DFT results

[PET-OMat-S+D3(BJ) (machine-learned potential)] monoclinic magnesium silver gallium selenide MgAgGaSe3 (Cm, monoclinic): frequency of the lowest Γ-point optical mode (negative values denote imaginary frequencies) = 29.54 cm⁻¹
[DFT (LDA)] KBaP (F-43m), -1.2% biaxial strain in the (110) plane: volume = 33.8 Å³ per atom